Simulation summary

According to r²SCAN+rVV10, the reaction B2H6 → H* + B2H5* (dissociative adsorption) on bare W(110) (1.13 nm² cell) (remark: other bonds change too; the saddle covers only a later part of the step) has a Bader charge of the reacting W atom at the transition state of 0.26 e, a Bader charge of the reacting B atom at the transition state of 0.68 e and a Bader charge of the reacting H atom at the transition state of -0.31 e.